argutite (GeO₂), N_O-N_O, charge +1, spin 1/2, about C1 symmetry, nucleus: Ge with 5 O at 1.84 to 1.93 Å and 1 N at 1.93 Å, 1.93 Å from the atom with the most spin; HSE06 (remark: this charge is never the stable one; the isotropic part lacks core polarization); ⁷³Ge Fermi contact hyperfine interaction: 15.4 MHz; anisotropic ⁷³Ge hyperfine coupling constant b (A∥ = a + 2b): 0.39 MHz
Ge, v_Ge-C_Ge, at the measured lattice, charge -3, spin 1/2, about Cs symmetry, nucleus: Ge with 1 C at 1.99 Å and 3 Ge at 2.49 to 2.51 Å, 1.99 Å from the atom with the most spin, mean of 3 alike; r2SCAN on HSE06 geometries (remark: the isotropic part lacks core polarization); ⁷³Ge Fermi contact hyperfine interaction: 8.61 MHz; anisotropic ⁷³Ge hyperfine coupling constant b (A∥ = a + 2b): -0.59 MHz